Calculated properties

LaCoBN [P4/nmm], C substituting for B, 1 in 8
functional: AM05
DOS within ~0.4 eV of E_F: 0.256 states/eV per atom

Ti2IrRhNi2Al2 [P-4m2]
functional: DFT-r2SCAN
DOS within ~0.4 eV of E_F: 0.758 states/eV per atom

tetragonal TiTaMoAl [P4mm, #99], (110) slab, 6.9 Å thick film
functional: rev-vdW-DF2
DOS within ~0.2 eV of E_F: 1.037 states/eV per atom

orthorhombic ordered Hf0.6Ti0.4C [Immm, #71], (010) slab, 4.5 Å thick film
functional: MACE-MPA-0 (machine-learned potential)
γ_surf: 2.0 J/m2